Computed values

Task: estimate the optB86b-vdW result for the (10-11) hexagonal MgB2 surface (6.3 Å film) (remark: doubtful: it includes the strain energy of another functional's geometry).
Answer: surface energy per unit area 2.17 J m-2

Q: What does DFT-PBEsol give for the (010) ordered Mg0.5Hg0.5Se surface [#8] (4.3 Å film)?
A: The surface energy per unit area is 0.29 J m-2.

Q: What does DFT-HSE06 give for the (010) surface of Sn5GeSe6 [C2/m] (18.7 Å film) (remark: doubtful: it includes the strain energy of another functional's geometry)?
A: The surface energy per unit area is 0.23 J m-2.

Task: estimate the DFT-HSE06 result for the (010) facet of cobalt chromium phosphide (CoCrP2) [#11] (6.1 Å film) (remark: doubtful: it includes the strain energy of another functional's geometry).
Answer: surface energy per unit area 1.34 J m-2